First-principles data

Formula; Space group; Case; Method; Remark; Formation enthalpy [eV]
Ga3AlN2As2; Pm; neutral Al-on-As antisite (next to 1 Al and 3 Ga), 32-atom cell, from the pure elements; DFT (r2SCAN); -; 1.88
triclinic K3BiO4; P-1; neutral O-site vacancy (site 1 of 4), 32-atom cell, μi = μi(pure element); r²SCAN+D3(BJ); -; 1.64
hexagonal TaIrRh; P63/mmc; neutral Ir-site vacancy, 36-atom cell, μi = μi(pure element); DFT-PBEsol; -; 2.65
Ag2Al; Cm; neutral Al vacancy (site 1 of 2), 36-atom cell, Al-rich; PET-OMat-S (machine-learned potential); -; 0.83
rhombohedral GST427; R-3m; neutral Ge-site vacancy (site 2 of 2), 52-atom cell, μi = μi(pure element); r²SCAN+rVV10+SOC; doubtful: it includes the strain energy of another functional's geometry; -0.05
tetragonal Mg5Sc4; I4/mmm; neutral Sc on the Mg site (next to 8 Mg and 4 Sc), Sc-rich limit, 27-atom supercell; DFT-PBEsol; -; 0.57
trigonal GaAlAsSb; P3m1; neutral Ga on the Sb site (next to 4 Ga), 36-atom cell, μi = μi(pure element); DFT (r2SCAN); doubtful; 1.14
monoclinic In2Ga8P5Sb5; Cm; neutral Ga-site vacancy (site 8 of 8), 40-atom cell, μi = μi(pure element); r²SCAN+SOC; doubtful: it includes the strain energy of another functional's geometry; 1.70
monoclinic Ag7Al; C2/m; neutral Ag-site vacancy (next to 12 Ag), Ag-rich limit, 32-atom supercell; DFT-PBEsol; -; 1.01
monoclinic CsAuTe2Se; C2/c; neutral Cs-site vacancy, 40-atom cell, μi = μi(pure element); DFT (LDA); doubtful: it includes the strain energy of another functional's geometry; 3.24
tetragonal PdAu6Cu; P4/mmm; neutral O at an interstitial site, 32-atom cell, μi = μi(pure element); DFT-PBEsol; -; 1.30
trigonal Ti2CuAl3; P3m1; neutral Al on the Ti site (next to 3 Al, 3 Cu and 6 Ti), 24-atom cell, μi = μi(pure element); r²SCAN+rVV10; doubtful: it includes the strain energy of another functional's geometry; -0.42
triclinic HfZrTiPdNi3As4; P1; neutral As-site vacancy (7-fold site), 33-atom cell, μi = μi(pure element); hybrid DFT (HSE06); doubtful: it includes the strain energy of another functional's geometry; 4.13
tetragonal Sr2Ir4InSb3; P-4m2; neutral Ir-site vacancy (site 3 of 3), 40-atom cell, μi = μi(pure element); DFT-PBEsol; -; 0.25
rhombohedral NaSr3Be3B3O9F4; R3m; neutral B-site vacancy, 46-atom cell, μi = μi(pure element); SevenNet-l3i5 (machine-learned potential); -; 9.53
monoclinic Zr10AlSnSb4; C2; neutral Zr-site vacancy (6-fold site), 32-atom cell, μi = μi(pure element); hybrid DFT (HSE06); doubtful: it includes the strain energy of another functional's geometry; 1.80
rhombohedral Ba2Pd6SnP; R-3m; neutral Ba-site vacancy, 30-atom cell, μi = μi(pure element); DFT (r2SCAN); -; 3.65
MgPt2Ga; I4/mmm; neutral Mg vacancy, 32-atom cell, from the pure elements; DFT-PBEsol; -; 1.70
monoclinic Al2S2ClBr; Cm; neutral S-site vacancy (site 2 of 2), 36-atom cell, μi = μi(pure element); revTPSS; doubtful: it includes the strain energy of another functional's geometry; 3.70
Sr2Pd4GeBi3; P-4m2; neutral Pd-on-Bi antisite (5-fold site), 30-atom cell, from the pure elements; WC; doubtful: it includes the strain energy of another functional's geometry; 1.50
tetragonal Sr2CaAu2; P4/mbm; neutral Au-site vacancy, 40-atom cell, μi = μi(pure element); hybrid DFT (HSE06); doubtful: it includes the strain energy of another functional's geometry; 1.61
triclinic CaAu10Ag2; P-1; neutral Au on the Ag site, 26-atom cell, μi = μi(pure element); hybrid DFT (HSE06); doubtful: it includes the strain energy of another functional's geometry; -0.10
hexagonal PdMoP2; P63/mmc; neutral P-site vacancy, 32-atom cell, μi = μi(pure element); DFT-PBEsol; -; 1.85
orthorhombic Mg2Cu5Ga4; Fmmm; neutral Cu-site vacancy (site 3 of 3), 33-atom cell, μi = μi(pure element); hybrid DFT (HSE06); doubtful: it includes the strain energy of another functional's geometry; 0.63
Ir2Rh9Co; P4/mmm; neutral Ir vacancy, 48-atom cell, from the pure elements; PET-OMat-S (machine-learned potential); not the ground state; 1.58
Si3Ge2Sn; Pm; neutral Sn vacancy (next to 1 Ge and 3 Si), 24-atom cell, from the pure elements; PET-OMAD-S (machine-learned potential); -; 1.39
tetragonal CaLa4Te5; I4/m; neutral N at an interstitial site, 30-atom cell, μi = μi(pure element); PET-OMat-S (machine-learned potential); -; -1.52
CaAgZnSi2; I-4m2; neutral Ag vacancy, 25-atom cell, from the pure elements; PET-OMat-S (machine-learned potential); -; 0.81
Ru3Co5Si8; R3; neutral Ru-on-Co antisite (next to 7 Si), 32-atom cell, from the pure elements; DFT (r2SCAN); -; -0.40
KCuTe; P-6m2; neutral K vacancy, 24-atom cell, from the pure elements; PET-OMat-S (machine-learned potential); -; 1.65
monoclinic La4As3Se; P2/c; neutral As-site vacancy (site 2 of 3), 32-atom cell, μi = μi(pure element); DFT-PBEsol; -; 3.79
rhombohedral NaBa3NbO6; R-3c; neutral interstitial Ba, 44-atom cell, μi = μi(pure element); r²SCAN+D3(BJ)-ATM; -; 4.13